| compound | symmetry | case | theory | result |
|---|---|---|---|---|
| Y5Mg | P-6m2, #187 | on the lattice of Ca5Mg | r²SCAN | density of states N(E) averaged over approximately EF ± 0.2 eV 2.081 states/eV per atom; polarization-averaged intraband plasma energy 2.019 eV; free-carrier plasma energy in the ab plane 2.104 eV; Drude plasma energy ħω_p along the c axis 1.839 eV; ρ × λ (directional average) 24.37 10⁻¹⁶ Ω m²; ab-plane ρ × λ 23.11 10⁻¹⁶ Ω m² |
| HfZr2Cu | P4/mmm, #123 | - | r²SCAN | density of states N(E) averaged over approximately EF ± 0.2 eV 0.758 states/eV per atom; mean Fermi speed 2.859 10⁵ m/s; polarization-averaged intraband plasma energy 3.284 eV; free-carrier plasma energy in the ab plane 3.499 eV; ab-plane ρ × λ 16.34 10⁻¹⁶ Ω m² |
| HfTiMo2N4 | P2/m, #10 | - | HSE06 | density of states N(E) averaged over approximately EF ± 0.2 eV 0.226 states/eV per atom |
| Cu2ZrAs2 | P-3m1, #164 | - | PBEsol | density of states N(E) averaged over approximately EF ± 0.2 eV 0.171 states/eV per atom; VRH shear modulus G 36.02 GPa; E_VRH 98.60 GPa; c11 208.9 GPa; c12 82.77 GPa; c13 88.49 GPa |